Simulation summary

Formula & Case & Functional & Remark & Result \\
\hline
amorphous SiO2 with 4.1 OH per nm², carrying the product of O-H* + Ru(dmpd)2 → O-Ru(dmpd)* + Hdmpd & reaction Ru(dmpd)* + H2 → RuH(dmpd)* + H* (with that H on an atom that held the fragment), 1.45 nm² cell & HSE06-D3(BJ)//r²SCAN+rVV10 & not checked against measurements; one patch of a glass that a learned potential made; the precursor's own reaction is doubtful; the slab has a lower form & activation barrier (from the adsorbed state) 0.79 eV; transition-state energy (relative to the separated reactants) 0.22 eV; reaction energy (from the separated reactants to the adsorbed products) -0.09 eV \\
a-Si3N4 with an areal density of 4.3 per nm² for NH2 and 4.3 per nm² for NH & reaction N-H* + MoF6 → N-MoF5* + HF, 1.16 nm² surface unit cell & r²SCAN+rVV10 & this method missed its lab check on barriers; a lower path may exist; its edge-sharing tetrahedra may be unusually reactive; one patch of a glass that a learned potential made; the slab has a lower form & activation barrier (from the adsorbed state) 0.59 eV; transition-state energy (relative to the separated reactants) -0.64 eV \\
dimerized Si0.5Ge0.5(100) with OH at the Si end and H at the Ge end of each dimer, on alternating sides of the row & etch step (*Ge)(*GeH)(*Si)Si(OH) + HF(g) + HF(g) → (*Ge)(*GeH)SiF(OH) + *SiH + HF(g) (HF breaking the Si-Si back bond, with a second HF as the proton's relay), reactant geometry at Si: r(Si–O) = 1.66, r(Si–Si) = 2.36, r(Si–Ge) = 2.40 and 2.47 Å, scissile bond 2.36 Å, A_cell = 1.22 nm² & HSE06-D3(BJ)//r²SCAN+rVV10 & r2SCAN+rVV10 missed its lab check on barriers; one random arrangement of the alloy & activation barrier (from the adsorbed state) 1.71 eV; transition-state energy (relative to the separated reactants) 0.38 eV; reverse barrier (from the adsorbed products) 1.53 eV \\
adsorbate-free Si(001)-(2×1) strained biaxially by −3.0% in the surface plane & reaction SiH4(g) → SiH3* + H* (dissociative adsorption) at the two atoms of one dimer (bare Si and bare Si), surface cell area 2.22 nm² & r²SCAN+rVV10 & this method missed its lab check on barriers & activation barrier (from the adsorbed state) 0.30 eV; transition-state energy (relative to the separated reactants) -0.12 eV; reverse barrier 2.09 eV \\
W(110), with half a layer of O in threefold hollows (2×1) & etch step HCl(g) → Cl (on 3 W) + H (on 1 O) (HCl splitting its H-Cl bond, starting over W and O), surface unit cell of 1.13 nm² & r²SCAN+rVV10 & not checked against measurements; no saddle was found & activation barrier (from the start of the path) 0.00 eV \\
H-terminated Ge(001)-(2×1) under −1.5% biaxial strain & reaction H* + H* → H2(g) (recombinative desorption; both atoms leave one Ge atom) with both atoms from the first of two neighbouring top atoms that aren't dimerised (GeH-H and GeH-H), surface cell area 2.48 nm² & ωB97M-V//r²SCAN+rVV10 with a CCSD(T) cluster correction & r2SCAN+rVV10 missed its lab check on barriers & activation barrier 1.83 eV; reverse barrier (from the adsorbed products) 0.60 eV \\
bare TiN(100) & reaction BuCN → C5H8N* + H* (by C-H scission, with the H going to the surface's N; BuCN = pentanenitrile), 1.16 nm² cell & rev-vdW-DF2//r²SCAN+rVV10 & r2SCAN+rVV10 missed its lab check on barriers & activation barrier (from the adsorbed state) 1.19 eV; transition-state energy (relative to the separated reactants) 0.27 eV \\
clean Si(001)-(2×1) surface with Ge as the topmost atomic layer & reaction As (adatom) + Ge (top layer) → As (top layer) + Ge (adatom) (an adatom's exchange into the top layer), surface cell area 2.36 nm² & HSE06-D3(BJ)//r²SCAN+rVV10 & not checked against measurements & activation barrier 0.71 eV; reverse barrier 0.83 eV \\
otherwise H-covered 4H-SiC(0001) with bilayer steps & reaction SiCl4(g) → SiCl3* + Cl* (dissociative adsorption; SiCl3 goes to the C atom and Cl to the Si atom) at an atom of a step's edge and the lower terrace's nearest (bare C and bare Si), 2.62 nm² cell & rev-vdW-DF2//r²SCAN+rVV10 & r2SCAN+rVV10 missed its lab check on barriers & activation barrier (from the adsorbed state) 0.01 eV; transition-state energy (relative to the separated reactants) -0.34 eV; reverse barrier 1.97 eV; overall barrier (largest rise from any state to a later one) 0.01 eV \\
OH-terminated amorphous Al2O3 (7.2 OH nm⁻²) & reaction C2H5S* + H* → EtSH at a full inhibitor layer of ethanethiol (bound by EtSH + OH* → C2H5S* + H2O; 4.5 per nm²), 1.11 nm² surface unit cell & optB88-vdW//r²SCAN+rVV10 & r2SCAN+rVV10 missed its lab check on layers' densities and losses; an unconfirmed saddle; one patch of a glass that a learned potential made; the slab has a lower form & activation barrier 0.84 eV \\